Calculated properties

We ran r²SCAN+rVV10 on K2ThI2Br4 (space group I4/mmm) and found that its effective mass of electrons in the (001) plane is 7.5 m_e and its conduction-band effective mass along c is 7.0 m_e.